First-principles data

formula, space group, functional, volume [Å³ per atom]
RuIrNiSi6, Imm2, DFT-PBEsol, 14.3